Simulation summary

Q: What does r²SCAN+rVV10 give for CaSn$_2$Sb (P4/mmm)?
A: The EFG tensor eigenvalue V$_{zz}$ for Ca is 1.04 ×10²¹ V/m², the EFG asymmetry (Ca) is 0.00, the magnitude of C$_Q$(Ca) is 1.03 MHz, the position of the highest-frequency peak in the calcium NQR spectrum is 0.220 MHz, the EFG tensor eigenvalue V$_{zz}$ for Sn is -11.3 ×10²¹ V/m² and the EFG asymmetry (Sn) is 0.87.